Crystal & Case & Functional & Remark & Dissociation energy at 0 K [eV] \\
\hline
gas-phase dissociation GaMe2(tBu)⁻ → GaMe2⁻ + tBu & - & ωB97M-V//ωB97X-D3(BJ) & not checked against measurements; the ion is at best metastable & 1.74 \\
the gas-phase dissociation GeHCl2⁺ → GeCl2 + H⁺ & - & ωB97M-V//ωB97X-D3(BJ) & not checked against measurements & 6.52 \\
gas-phase dissociation AlMe(NMe3)⁺ → AlMe⁺ + NMe3 & - & ωB97M-V//ωB97X-D3(BJ) & not checked against measurements & 2.24 \\
gas-phase dissociation SnMe3(NHMe)⁻ → SnMe3⁻ + NHMe & - & ωB97M-V//ωB97X-D3(BJ) & not checked against measurements; the ion is at best metastable & 0.82 \\
the gas-phase dissociation Ir(Me-amd)(CO)2⁺ → Ir(CO)2⁺ + Me-amd & Me-amd: N,N'-dimethylacetamidinato & ωB97M-V//ωB97X-D3(BJ) & not checked against measurements; a ground state's spin is unsure & 5.40 \\
gas-phase dissociation NMe2Pr⁺ → nPr⁺ (rearranged) + NMe2 & parent molecule: N,N-dimethylpropylamine & ωB97M-V//ωB97X-D3(BJ) & not checked against measurements & 2.82 \\
gas-phase dissociation CHF=CH⁺ (rearranged) → CHFC⁺ + H & parent molecule: 2-fluorovinyl radical & ωB97M-V//ωB97X-D3(BJ) & not checked against measurements & 6.37 \\
gas-phase dissociation GeCl4(PMe3)⁻ → GeCl3(PMe3) + Cl⁻ & - & ωB97M-V//ωB97X-D3(BJ) & not checked against measurements & 1.42 \\
RhOI2⁺(g) dissociating from its rearranged geometry to RhI2(g) and O⁺(g) & - & ωB97M-V//ωB97X-D3(BJ) & not checked against measurements; unsure, as CCSD(T) disagrees; a ground state's spin is unsure & 7.96 \\
gas-phase dissociation Mo(CO)(PMe3)⁻ → Mo(CO)⁻ + PMe3 & - & ωB97M-V//ωB97X-D3(BJ) & not checked against measurements; a ground state's spin is unsure; spin-contaminated & 1.17 \\
the gas-phase dissociation Re(OH)3⁺ → Re(OH)2 + OH⁺ & - & ωB97M-V//ωB97X-D3(BJ) & not checked against measurements; includes a large, rough spin-orbit shift; a ground state's spin is unsure & 9.37 \\
the gas-phase dissociation Nb(NtBu)F3⁺ → Nb(NtBu)F2 + F⁺ & - & ωB97M-V//ωB97X-D3(BJ) & not checked against measurements & 14.19 \\
InFBr + F⁺ dissociation channel of isolated InF2Br⁺ & - & ωB97M-V//ωB97X-D3(BJ) & not checked against measurements & 10.89 \\
ClCN⁻(g) → CN(g) + Cl⁻(g) & parent molecule: cyanogen chloride & ωB97M-V//ωB97X-D3(BJ) & not checked against measurements & 2.00 \\
gas-phase reaction Hf(SiH3)Cl3⁻ → HfCl3⁻ + SiH3 & - & ωB97M-V//ωB97X-D3(BJ) & not checked against measurements & 2.72 \\
the gas-phase dissociation Ga(OEt)2⁻ → Ga(OEt) + OEt⁻ & - & ωB97M-V//ωB97X-D3(BJ) & not checked against measurements & 2.16 \\